barium(110)/rock salt-type strontium oxide (001) / r2SCAN+rVV10 / metal–substrate distance: 2.78 angstrom
nickel diantimonide on top of 4H-SiC(000-1) / r2SCAN with HSE06 band edges (remark: this method failed its lab check) / n-type Schottky barrier: 1.28 eV / p-type Schottky barrier: 1.86 eV
Pnnm RuAs2(101) on P3121 Te(10-10) / r2SCAN+rVV10 / W_sep: 1.30 J/m² / smallest cross-interface atomic separation: 2.59 angstrom / dipole potential step across the interface: 0.26 eV
P-3m1 magnesium hydroxide (0001) on Pm-3m ruthenium aluminide (110) / r2SCAN+rVV10 (remark: this method missed its lab check) / ion-clamped dielectric constant of the film perpendicular to its plane: 2.55
rhodium(111)/orthorhombic perovskite-type lanthanum indate (100) / r2SCAN+rVV10 (remark: this method failed a lab check: a work of adhesion's change between two substrates) / W_sep: 1.85 J/m² / work of adhesion (capped at twice the metal surface energy): 1.85 J/m² / contact angle: 108 degrees
P63/mmc V2AlC(0001) on R3m InGaZnO4(11-20) / r2SCAN+rVV10 (remark: this method failed a lab check: work of separation) / W_sep: 3.34 J/m²
Pm-3m TbMg(110) on Pnma GeSe(001) / r2SCAN+rVV10 (remark: this method failed a lab check: work of separation) / W_sep: 2.55 J/m²
gadolinium monosilicide on top of InAlP2(001) / r2SCAN with HSE06 band edges (remark: this method failed a lab check: a barrier's change between two contacts on one III–V crystal; this method failed a lab check: a barrier's change between two nitrides or other such compounds on Si or Ge; 4f levels left out) / n-type Schottky barrier: 1.08 eV / p-type Schottky barrier: 1.15 eV
film of P63/mmc molybdenum ditelluride (0001) on R-3m Bi2Te2S(0001) / r2SCAN+rVV10 with HSE06 band edges / hole barrier from MoTe2 into Bi2Te2S: 0.04 eV
ScCu on top of zinc oxide (000-1) / r2SCAN / specific interfacial energy: -6.06 J/m²
P63/mmc tungsten diselenide (0001) contacted by Im-3m molybdenum(111) / r2SCAN+rVV10 with HSE06 band edges (remark: this method failed a lab check: a barrier's change between two metals on one substrate) / n-type Schottky barrier: 0.51 eV / p-type Schottky barrier: 0.90 eV
calcium(111)/V-ended 211 MAX-type vanadium aluminum carbide (0001) / r2SCAN+rVV10 / W_sep: 2.33 J/m² / work of adhesion (capped at twice the metal surface energy): 1.12 J/m² / contact angle: 0 degrees / metal–substrate distance: 2.73 angstrom